Computed values

B3LYP-D4/C-PCM gives the intermediate in the aqueous cleavage of the Si-O bond of Si(OH)3-OSi(OH)3 (a cluster model of SiO2) by H2F3⁻ (3 further explicit waters, etchant at 1 mol/L, associative path; at this point: adduct) a length of the Si–O bond to the leaving group of 1.745 Å, a length of the new Si-F bond of 1.751 Å and an angle of the new bond relative to the bond to the leaving group of 179 deg.
ωB97X-D3(BJ) predicts that an intermediate of the gas-phase silylation Rh(hfac)(CO)2 + Si2H6 → Rh(SiH3)(CO)2 + SiH3OC(CF3)(CHC(CF3)(O)) (singlet, whose only reacting bonds are the old Rh-O and the new Rh-Si; hfac: hexafluoroacetylacetonate) has a Si–O distance (bond formed in the reaction) of 2.99 Å and a Si-O Mayer bond order (bond formed by the reaction) of 0.00.
B3LYP-D4/C-PCM gives the second intermediate in the aqueous cleavage of the Si-O bond of SiF3-OSi(CH3)3 (a cluster model of a silylated oxide or low-k film) by F⁻ (3 further explicit waters, etchant at 1 mol/L, associative path; at this point: adduct) a length of the Si–O bond to the leaving group of 1.721 Å.
B3LYP-D4/C-PCM gives the first intermediate in the aqueous cleavage of the Si-O bond of Si(OH)2F-OSi(OH)3 (a cluster model of SiO2) by water (helped by NH3) (3 further explicit waters, etchant at 1 mol/L, associative path; at this point: adduct) a length of the Si–O bond to the leaving group of 1.640 Å.
B3LYP-D4/C-PCM predicts that the fourth transition state in the aqueous cleavage of the Si-O bond of SiF3-OSiF3 (a cluster model of SiO2) by HF with H3O⁺ (3 further explicit waters, etchant at 1 mol/L, its parts already together, associative path; at this point: Si-O breaks) has a length of the Si–O bond to the leaving group of 3.274 Å and an abs(ν_imag) of 40 1/cm.
B3LYP-D4/C-PCM gives the 2nd intermediate in Si-O cleavage with H₂F₃⁻(aq) as the etching species and the Si(OH)F₂-OSiH₃ cluster standing in for SiO₂ (3 further explicit waters, etchant at 1 mol/L, associative path; at this point: adduct) a length of the Si–O bond to the leaving group of 1.658 Å.
ωB97X-D3(BJ) predicts that the homogeneous gas-phase protolytic reaction between SiH₂Cl₂ and H₂O₂ producing SiHCl₂OOH and H₂ has a length of the new silicon–oxygen bond in the first reaction product of 1.66 Å, a Mayer bond order of the new Si-O bond in the first product of 1.22, a Hirshfeld charge of Si in the first product of 0.39 e, a H–H bond distance (new bond, second product) of 0.76 Å and a Mayer bond order between the two newly bonded H atoms of the second product of 1.00.
B3LYP-D4/C-PCM predicts that the intermediate for Si-O bond breaking in SiO₂ wet etching by aqueous F⁻ (cluster model Si(OSiH₃)(OH)F-OSiH₃) (3 further explicit waters, etchant at 1 mol/L, associative path; at this point: adduct) has a length of the Si–O bond to the leaving group of 1.679 Å.
B3LYP-D4/C-PCM gives the intermediate in the aqueous cleavage of the Si-O bond of Si(CH3)(OH)2-OSi(OH)3 (a cluster model of a low-k organosilicate) by HF (3 further explicit waters, etchant at 1 mol/L, associative path; at this point: adduct) a length of the Si–O bond to the leaving group of 1.794 Å, a length of the new Si-F bond of 1.763 Å and an angle of the new bond relative to the bond to the leaving group of 173 deg.
B3LYP-D4/C-PCM predicts that the third intermediate in the aqueous cleavage of the Si-O bond of Si(OH)F2-OSiH3 (a cluster model of SiO2) by NH2OH (by its O) (3 further explicit waters, etchant at 1 mol/L, associative path; at this point: adduct) has a length of the Si–O bond to the leaving group of 1.928 Å.
B3LYP-D4/C-PCM predicts that the 2nd TS of Si-O scission in SiO₂ wet etching (etchant H₂SO₄, water solvent, cluster model Si(OH)₂F-OSi(OH)₃) (3 further explicit waters, etchant at 1 mol/L, its parts already together, associative path; at this point: H transfer) has a length of the Si–O bond to the leaving group of 1.916 Å and an abs(ν_imag) of 575 1/cm.
B3LYP-D4/C-PCM gives the second transition state in the aqueous cleavage of the Si-O bond of Si(OH)2F-OSi(OH)3 (a cluster model of SiO2) by water (helped by H3PO4) (3 further explicit waters, etchant at 1 mol/L, associative path; at this point: 2 H transfers) a length of the Si–O bond to the leaving group of 1.859 Å and an abs(ν_imag) of 629 1/cm.
ωB97X-D3(BJ) predicts that the gas-phase reaction Si(CH3)3(OCH3) + cyclo[CH2SiH2CH2SiH2] → Si(CH3)3(CH2SiH2CH2SiH2OCH3) (second reactant: a molecular model of a carbosilane ring of two Si; surface modeled: a low-k organosilicate) has a Si–O interatomic distance for the bond that reacts in the first reactant of 1.66 Å, a BO_Mayer(Si–O) of the reacting bond in reactant 1 of 1.12, a Hirshfeld atomic charge on silicon in reactant 1 of 0.43 e, a r(Si-C) for the reacting bond of reactant 2 of 1.89 Å, a BO_Mayer(Si–C) of the reacting bond in reactant 2 of 1.03 and a Si Hirshfeld charge (reaction site, second reactant) of 0.34 e.
B3LYP-D4/C-PCM predicts that the second transition state in the aqueous cleavage of the Si-O bond of Si(OH)3-OB(OH)3⁻ (a cluster model of borosilicate glass) by water (3 further explicit waters, in pure water, associative path; at this point: 2 H transfers) has a length of the Si–O bond to the leaving group of 1.770 Å and an abs(ν_imag) of 712 1/cm.
B3LYP-D4/C-PCM predicts that the fourth transition state in the aqueous cleavage of the Si-O bond of Si(OSiH3)F2-OSiH3 (a cluster model of SiO2) by HF (4 further explicit waters, etchant at 1 mol/L, associative path; at this point: Si-O breaks) has a length of the Si–O bond to the leaving group of 2.978 Å and an abs(ν_imag) of 51 1/cm.
B3LYP-D4/C-PCM gives the first intermediate along the pathway for aqueous Si–O cleavage by HF in SiO₂ modeled as the Si(OSiH₃)(OH)F-OSiH₃ cluster (3 further explicit waters, etchant at 1 mol/L, associative path; at this point: adduct) a length of the Si–O bond to the leaving group of 1.662 Å.
B3LYP-D4/C-PCM gives the second transition structure along the aqueous reaction pathway for F⁻-mediated Si–O scission in SiO₂ modeled as a Si(OH)₃-OSi(OH)₃ cluster (3 further explicit waters, etchant at 1 mol/L, associative path; at this point: Si-O breaks) a length of the Si–O bond to the leaving group of 2.353 Å and an abs(ν_imag) of 125 1/cm.
B3LYP-D4/C-PCM gives the third transition state in the aqueous cleavage of the Si-O bond of SiF2-O in the ring SiF2O(SiH2O)2 (a cluster model of strained SiO2) by H3PO4 (3 further explicit waters, etchant at 1 mol/L, associative path; at this point: Si-O breaks) a length of the Si–O bond to the leaving group of 2.103 Å and an abs(ν_imag) of 62 1/cm.
B3LYP-D4/C-PCM gives the fourth intermediate in the aqueous cleavage of the Si-O bond of Si(OSiH3)2(OH)-OH (a cluster model of SiO2) by HF with H3O⁺ (3 further explicit waters, etchant at 1 mol/L, its parts already together, associative path; at this point: adduct) a length of the Si–O bond to the leaving group of 1.883 Å, a length of the new Si-F bond of 1.705 Å and an angle of the new bond relative to the bond to the leaving group of 179 deg.
B3LYP-D4/C-PCM gives the first intermediate in the aqueous cleavage of the Si-O bond of Si(OH)3-OTi(OH)3 (a cluster model of a silicate of Ti) by HF with H3O⁺ (3 further explicit waters, etchant at 1 mol/L, its parts already together, associative path; at this point: adduct) a length of the Si–O bond to the leaving group of 1.756 Å, a length of the new Si-F bond of 1.721 Å and an angle of the new bond relative to the bond to the leaving group of 179 deg.
B3LYP-D4/C-PCM predicts that the intermediate in the aqueous cleavage of the Si-O bond of Si(CH=CH2)(OH)2-OSiH3 (a cluster model of a low-k film or a silane's monolayer) by F⁻ (3 further explicit waters, etchant at 1 mol/L, associative path; at this point: adduct) has a length of the Si–O bond to the leaving group of 1.786 Å, a length of the new Si-F bond of 1.756 Å and an angle of the new bond relative to the bond to the leaving group of 175 deg.
ωB97X-D3(BJ) predicts that the transition state of the gas-phase reaction Al(CH3CH(CH3)O)(CH3)2 + Si(OH)3(Si(OH)3) → Al(Si(OH)3)(CH3)2 + Si(OH)3(OCH(CH3)2) (singlet path, step 1 of 2; second reactant: a molecular model of an oxygen vacancy, which is an Si-Si bond; surface modeled: silica) (remark: another of the model's groups binds in the highest saddle, which may lie too low) has a Si–O distance (bond formed in the reaction) of 1.72 Å and a Si-O Mayer bond order (bond formed by the reaction) of 0.85.
B3LYP-D4/C-PCM gives INT2 for Si–O cleavage by HF in the SiO₂ cluster model Si(OH)₃-OSi(OSiH₃)₃ in aqueous solution (3 further explicit waters, etchant at 1 mol/L, associative path; at this point: adduct) a length of the Si–O bond to the leaving group of 1.674 Å, a length of the new Si-F bond of 1.757 Å and an angle of the new bond relative to the bond to the leaving group of 90 deg.
B3LYP-D4/C-PCM gives the first transition state in the aqueous cleavage of the Si-O bond of Si(OH)3-OGa(OH)2(H2O) (a cluster model of a silicate of Ga) by H3PO4 (3 further explicit waters, etchant at 1 mol/L, associative path; at this point: Si-O forms and 2 H transfers) a length of the Si–O bond to the leaving group of 1.687 Å, an abs(ν_imag) of 483 1/cm, an incipient Si–O bond length of 1.867 Å and an angle between the forming bond and the leaving-group bond of 91 deg.